Calculated properties

When chlorine trapped by the tungsten vacancy in tungsten silicide (WSi2) (#139) (Cl next to 5 Si, including the vacancy's formation, Cl taken from Cl2 gas, removed W referred to the pure element) is calculated with RPBE on rescaled r²SCAN geometries (remark: not checked against measurements; vacancy energies converge slowly with the cell's size in this crystal), the solution energy (without zero-point energy) is 5.90 eV and the solution energy (with zero-point energy from r2SCAN) is 5.94 eV.
When a Zn atom (bonded to 4 O at 1.92 to 2.00 Å) (the lower in coupling of 2 such) in a-In-Zn-O (cation ratio In:Zn = 1:5) (defect-free, quenched sample 5) is calculated with DFT-r2SCAN (remark: such values missed their lab check; a learned potential made the glass), the quadrupole coupling C_Q of ⁶⁷Zn is -15.5 MHz and the field-gradient asymmetry η is 0.53.
When Ge on Al's site next to S on N's site in wurtzite AlN (P63mc) (charge +1, spin 1/2, about Cs symmetry, nucleus: Al with 4 N at 1.88 to 1.92 Å, 2.67 Å from the atom with the most spin, mean of 2 alike) is calculated with DFT-HSE06 (remark: this charge is never the stable one), the quadrupole coupling eQVzz/h of ²⁷Al is -2.74 MHz, the field-gradient asymmetry η is 0.89, the net spin on the atom (in its Voronoi cell) is 0.046 electrons, the net s spin on the atom (in its PAW sphere) is -0.001 electrons, the net p spin on the atom (in its PAW sphere) is 0.003 electrons and the net d spin on the atom (in its PAW sphere) is 0.007 electrons.
We ran B3LYP-D4/C-PCM on the second intermediate in the aqueous cleavage of the Si-O bond of Si((CH2)3NH2)(OH)2-OSiH3 (a cluster model of a low-k film or a silane's monolayer) by acid hydrolysis with H3O⁺ (3 further explicit waters, etchant at 1 mol/L, associative path; at this point: adduct) and found that its Si-O distance (bond to the leaving group) is 1.774 Å.
We ran HSE06-D3(BJ)//r²SCAN+rVV10 with a CCSD(T) cluster correction on the reaction N-Zr(C5H5)(NH2)2* + NH3 → N-Zr(NH2)3* + CpH (co-reactant's ligand exchange; following N-H* + ZrCp(NMe2)3 → N-Zr(C5H5)(NMe2)2* + HNMe2 and then N-Zr(C5H5)(NMe2)2* + NH3 → N-Zr(C5H5)(NH2)(NMe2)* + HNMe2 and then N-Zr(C5H5)(NH2)(NMe2)* + NH3 → N-Zr(C5H5)(NH2)2* + HNMe2; the grafted Zr is bonded to one NH of the surface) on (0001)-oriented beta-Si3N4 with surface concentrations of 6.0 NH2/nm2 and 6.0 NH/nm2 (1.50 nm² cell) (remark: r2SCAN+rVV10 missed its lab check on barriers; a higher saddle may lie on the way) and found that its activation barrier (from the adsorbed state) is 2.30 eV, its transition-state energy (relative to the separated reactants) is 1.54 eV and its reverse barrier (from the adsorbed products) is 0.65 eV.
We ran RPBE on r²SCAN+rVV10 geometries on a short-circuited Ni(111)/wurtzite Al0.86Sc0.14N(0001)/Ni(111) capacitor (8 cation planes thick, ordered alloy with zigzag chains of the rarer cation, fcc Ni strained to fit the film, abrupt single-domain model) (remark: the same calculation in r2SCAN+rVV10 missed its lab check; includes any change in the interface's bonding) and found that its change in the electron barrier on polarization switching (pointing away from the electrode minus toward it) is -0.26 eV.
We ran LAK on r²SCAN geometries on an In atom (with a share of the trapped electrons; neighbours O at 2.14, 2.17 and 2.18 Å; H at 2.08 Å; nearest metal In at 2.85 Å; 1.69 Å from the defect) at an O vacancy holding one H (charge -1; as H on metal; the missing O was bonded to 3 In; nearest metals In at 1.7 Å, In at 1.9 Å, In at 2.2 Å, In at 3.3 Å and In at 3.7 Å) in amorphous In2O3 (remark: such values missed their lab check, which had only other elements; a learned potential made the glass; the structure isn't a minimum in HSE06; it may ionize in a larger cell; metals trap two of the electrons, and in HSE06 such forms are almost never as stable as charge +1) and found that its quadrupole coupling C_Q of ¹¹⁵In is -260 MHz and its field-gradient asymmetry η is 0.17.
We ran PBEsol ΔSCF on r²SCAN+rVV10 geometries on a C atom (bonded to 3 H and C) of intact adsorbed HNEtMe on adsorbate-free (111) surface of CoSi2 with Si/Co/Si as its top three atomic layers (coverage 0.91 per nm²) (remark: not checked against measurements; the hole is probably overscreened in this small cell) and found that its core-level C 1s binding-energy shift (relative to C bonded to 3 H and C in gaseous HNEtMe, after adding the adsorbate-free surface's work function) is 0.26 eV.
When bismuth interstitial in amorphous Ti37Al27C36 (relaxed from the largest voids, mean over sites) is calculated with PBEsol on r²SCAN geometries (remark: not checked against measurements; a learned potential made the glass; an estimate, as the glass settled further at some sites), the solution energy (against bulk Bi) is 1.79 eV.
When a Se(O) center in monoclinic ZrO2 (on the O site with 3 Zr neighbours at a mean 2.09 Å, net spin 0 μB at charge +2 and 1 μB at charge +1, in a metastable form at charge +2) is calculated with DFT-r2SCAN (remark: it has rearranged away from the named sites; one charge is never the lowest (negative U); the host also self-traps holes; such energies were too low in their lab check), the vertical emission energy if radiative (hole capture at charge +1) is 0.12 eV and the vertical photoionization energy (hole release from charge +2) is 3.72 eV.
When a surface Hf atom (bonded to 3 O, 3 F and H, and to C and Zn of the adsorbate; 2.6 Å below the adsorbate-free surface's top heavy atom) beside intact adsorbed ZnEt2 on F/a-HfO2 at 6.7 F atoms nm⁻² (coverage 0.84 per nm²) is calculated with r²SCAN+rVV10 (remark: one small patch, and a learned potential made the glass; the surface is metastable, as it has a lower form; a bond of the surface opens), the shortest bond length Hf-O is 1.97 Å, the longest bond length Hf-O is 2.04 Å, the shortest bond length Hf-F is 2.18 Å, the longest bond length Hf-F is 2.27 Å, the bond length Hf-H is 2.28 Å and the bond length Hf-C (to the adsorbate) is 2.59 Å.
When a Cr(Al) center in intermetallic RhAl (#221) is calculated with DFT-r2SCAN, the Bader charge of Cr is 0.89 e, the magnetic moment of Cr is 3.18 μB, the relaxation volume is 1.7 Å³, the shortest Cr-Rh distance is 2.62 Å and the shortest Cr-Al distance is 2.95 Å.
When the reaction Zn(C2H5)2* → Zn(C2H5)* + C2H5* on Ru(0001) precovered with 5.9 Cl per nm² (1.02 nm² cell) is calculated with RPBE//rev-vdW-DF2 (remark: no saddle was found on the path; the clean surface's value is doubtful), the energy of the proposed path's top less that on the clean surface, both relative to the gas is 0.48 eV.
When Si on Ga's site next to Si on Ga's site in zinc-blende GaP (F-43m) (charge +1, spin 1/2, about C2v symmetry, nucleus: Ga with 4 P at 2.35 to 2.37 Å, 7.66 Å from the atom with the most spin, mean of 2 alike) is calculated with DD-PBE0 on HSE06 geometries, the net spin on the atom (in its Voronoi cell) is 0.016 electrons.
When Sc in solid solution in Mo (#229) is calculated with PBEsol on r²SCAN geometries (remark: the same calculation in r2SCAN missed its lab check on differences between solutes), the equilibrium activation energy of diffusion by vacancies, from its most stable site is 4.22 eV.
We ran harmonic transition-state theory on r²SCAN+rVV10//rev-vdW-DF2 on the reaction Pt(MeCp)(CH3)3* + H* → Pt(MeCp)(CH3)2* + CH4* on Pt(111) (remark: the same calculation in rev-vdW-DF2 missed its lab check on barriers) and found that its log10 of the forward rate constant in s⁻¹ (200 °C, per site at unit coverages) is 0.0, its log10 of the forward rate constant in s⁻¹ (300 °C, per site at unit coverages) is 2.4 and its log10 of the forward rate constant in s⁻¹ (400 °C, per site at unit coverages) is 4.1.
When a Ce(Ga) center in zinc indium gallium oxide (ZnInGaO4) (#160) (ordered model, charge +1) is calculated with DFT-HSE06 (remark: its small supercell probably lowers the symmetry), the distance from Ce to O (the 3 nearest O) is 2.12 Å, the stretching force constant between Ce and O (the 3 nearest O) is 11.0 eV/Å², the distance from Ce to O (the 4th nearest O) is 2.13 Å, the stretching force constant between Ce and O (the 4th nearest O) is 9.0 eV/Å², the distance from Ce to O (the 5th nearest O) is 2.14 Å and the stretching force constant between Ce and O (the 5th nearest O) is 7.8 eV/Å².
When a self-supporting film (orientation (0001), thickness 1.28 nm) of tungsten carbide (WC) (#187) (9 atomic layers, both faces W-terminated, with 6.8 Cl atoms/nm² adsorbed in an ordered layer on the top face, 300 K, current along [1-100]) is calculated with PBEsol + non-self-consistent spin-orbit coupling on rescaled r²SCAN geometries (remark: not checked against measurements; the adsorbed atoms are so close that they probably repel and overlap), the ballistic conductance per width is 6.43 G₀/nm, the ballistic conductance per cross-sectional area is 0.391 ×10¹⁵ S/m², the ratio to the bulk's ballistic conductance per area is 1.31, the ratio to the bulk's conductivity (at the same constant relaxation time) is 1.06 and the ratio to the clean film's ballistic conductance (along the same crystal direction) is 0.912.
We ran r²SCAN on r²SCAN+rVV10 geometries on a C atom (in a molecule with no bond to the surface; bonded to 3 H and Si; one of 3 alike) of intact adsorbed SiMe3(NH2) on α-cristobalite SiO2(101) surface with 4.9 single silanol groups per nm² (coverage 0.61 per nm²) and found that its Bader charge of C (ground state) is -0.76 e, its Bader charge of C (with the core hole, counting its charge) is -1.40 e, its adsorbate's gain of Bader electrons with the core hole (which overstates the charge transfer) is 0.04 and its range of the initial-state C 1s shifts over the like atoms (highest less lowest) is 0.19 eV.
When As(Ge)-Si(Ge) in rutile GeO2 (charge 0, spin 1/2, about C2v symmetry, nucleus: O with 1 Si at 1.78 Å, 1 Ge at 1.93 Å and 1 As at 1.95 Å, 1.95 Å from the atom with the most spin, mean of 2 alike) is calculated with r²SCAN on HSE06 geometries (remark: this charge is never the stable one; in a test radical the isotropic part was over 25% off the all-electron value), the isotropic ¹⁷O hyperfine coupling a is -88.5 MHz and the axial ¹⁷O hyperfine coupling b (A∥ = a + 2b) is -16.0 MHz.
We ran rev-vdW-DF2 on an adlayer of NiCp on Al-terminated NiAl(100) (1.49 nm² cell) (remark: not checked against measurements) and found that its mean formation energy per adsorbate (0.7 per nm², against Ni(s), CH4(g) and H2(g)) is 3.53 eV, its mean formation energy per adsorbate (1.3 per nm², against Ni(s), CH4(g) and H2(g)) is 3.59 eV, its mean formation energy per adsorbate (2.0 per nm², against Ni(s), CH4(g) and H2(g)) is 3.63 eV, its mean formation energy per adsorbate (2.7 per nm², against Ni(s), CH4(g) and H2(g)) is 3.68 eV, its mean formation energy per adsorbate (3.3 per nm², against Ni(s), CH4(g) and H2(g)) is 3.97 eV and its mean formation energy per adsorbate (4.0 per nm², against Ni(s), CH4(g) and H2(g)) is 4.38 eV.
We ran r²SCAN-D4//ωB97X-D3(BJ) on the gas-phase abstraction TaCl5 + GeH3 → TaCl4 + GeH3Cl (remark: the same calculation in ωB97M-V missed its lab check on activation energies; strong spin-orbit coupling is left out) and found that its activation enthalpy at 298 K (from separated reactants, doublet path) is -27.3 kJ/mol.
When a Zn atom (bonded to 4 O; 3.96 Å from the defect) at an O vacancy holding one H (charge -1; as H on metal; the missing O was bonded to 2 Ga and 1 Zn; nearest metals Ga at 1.4 Å, Ga at 1.6 Å, Zn at 1.7 Å, Zn at 3.2 Å and Zn at 3.3 Å) in amorphous Ga-Zn oxide (Ga:Zn = 1:5) is calculated with HSE06 on r²SCAN geometries (remark: such values missed their lab check; a learned potential made the glass; it may ionize in a larger cell; metals trap two of the electrons, and in HSE06 such forms are almost never as stable as charge +1; the sign means little, as η is near 1), the quadrupole coupling C_Q of ⁶⁷Zn is -23.6 MHz.
When Cl on C's site next to Ti on Si's site in 4H-SiC (P63mc) (4H polytype, charge +1, spin 1, on the quasi-cubic site of C and the quasi-cubic site of Si, about Cs symmetry, nucleus: C with 4 Si at 1.87 to 1.89 Å, 5.98 Å from the atom with the most spin) is calculated with DFT-HSE06 (remark: the ground state is unsure), the isotropic ¹³C hyperfine coupling a is 14.2 MHz, the axial ¹³C hyperfine coupling b (A∥ = a + 2b) is 0.71 MHz, the net spin on the atom (in its Voronoi cell) is 0.027 electrons, the net s spin on the atom (in its PAW sphere) is 0.004 electrons and the net p spin on the atom (in its PAW sphere) is 0.005 electrons.
We ran DD-RSH-CAM on interstitial K in B4C (Cm) (remark: this charge state isn't settled) and found that its distance from the K atom to its nearest neighbour, C (charge +1) is 2.23 Å, its distance from the K atom to its nearest neighbour, C (charge -1) is 2.24 Å and its distance from the K atom to its nearest neighbour, C (charge -2) is 2.23 Å.
When La(Zr)-H(i) in ordered Hf0.5Zr0.5O2 (#7) (polar orthorhombic phase, Hf and Zr in alternate (001) planes, charge -1, spin 1/2, about C1 symmetry, nucleus: Hf with 7 O at 2.04 to 2.25 Å, 3.46 Å from the atom with the most spin) is calculated with PBEsol on HSE06 geometries (remark: hardly checked against measurements for such a metal; this charge is never the stable one; the isotropic part lacks core polarization), the isotropic ¹⁷⁷Hf hyperfine coupling a is 10.2 MHz and the axial ¹⁷⁷Hf hyperfine coupling b (A∥ = a + 2b) is -0.47 MHz.
When an O atom (bonded to 2 Ga and 1 Zn; 2.86 Å from the defect) at an O vacancy holding two H (charge +2; as one H on metal and a hydroxyl; the missing O was bonded to 2 Ga and 1 Zn; nearest metals Ga at 1.8 Å, Ga at 1.9 Å, Zn at 3.2 Å, Ga at 3.4 Å and Ga at 3.5 Å) in a-Ga-Zn-O (cation ratio Ga:Zn = 2:1) is calculated with LAK on r²SCAN geometries (remark: such values missed their lab check; a learned potential made the glass), the quadrupole coupling C_Q of ¹⁷O is 4.80 MHz.
We ran BEEF-vdW on rev-vdW-DF2 geometries on an ordered monolayer of the phosphonic acid C2H7O3P (R-PO(OH)2 → RPO3H* + ½ H2, R = ethyl) on bare Rh(111) (remark: this kind of calculation missed its lab check) and found that its packing density with the lowest energy per molecule (out of 3.22, 4.02 and 4.6) is 3.22 molecules/nm².
When the etch reaction MgF2(s) + en(g) → MgF2(en)(g) (en = ethylenediamine) of bulk MgF2 (P42/mnm) is calculated with ωB97M-V//r²SCAN+rVV10 (remark: only r2SCAN+rVV10 has a lab check's verdict), the overall reaction energy per atom removed is 2.11 eV.
We ran DLPNO-CCSD(T)/CBS//B3LYP-D4 plus ωB97M-V/SMD solvation on the cleavage of the Si-H bond of SiH2(CH3)-H (a cluster model of hydrogen-rich SiC or SiCO) by OH⁻ in aqueous solution (3 further explicit waters, etchant at 1 mol/L, associative path) (remark: this method missed its lab check) and found that its Gibbs energy of the reactant complex relative to the separated reactants (25 °C) is 28.3 kJ/mol, its Gibbs energy of the first transition state relative to the separated reactants (Si-O forms, 25 °C) is 61.3 kJ/mol, its Gibbs energy of the first intermediate relative to the separated reactants (adduct, 25 °C) is 53.2 kJ/mol, its Gibbs energy of the second transition state relative to the separated reactants (Si-H breaks, 25 °C) is 72.1 kJ/mol, its Gibbs energy of the second intermediate relative to the separated reactants (with the bond broken and a new group on the center, 25 °C) is 46.9 kJ/mol and its Gibbs energy of the third transition state relative to the separated reactants (H transfer, 25 °C) is 44.8 kJ/mol.
We ran HSE06 on r²SCAN geometries on an O atom (bonded to 3 Ga; 2.83 Å from the defect) (the lower in coupling of 2 such) at an O vacancy holding one H (charge -1; as H on metal; the missing O was bonded to 2 Ga and 1 Zn; nearest metals Ga at 1.6 Å, Ga at 1.6 Å, Zn at 2.3 Å, Ga at 2.9 Å and Ga at 3.1 Å) in amorphous Ga-Zn oxide (Ga:Zn = 5:1) (remark: such values missed their lab check; a learned potential made the glass; metals trap two of the electrons) and found that its quadrupole coupling C_Q of ¹⁷O is 5.80 MHz.
We ran DFT-HSE06 on substitutional N on an O site near the amorphous Al2O3/amorphous In3GaZn2O8 interface (6.9 Å into the amorphous In3GaZn2O8 from interface 1, at a site bonded to 1 Ga + 1 In + 2 Zn) (remark: one site in one model; this method missed its lab check) and found that its isotropic N-14 hyperfine coupling of the atom with the most spin (charge state 0) is 23.9 MHz.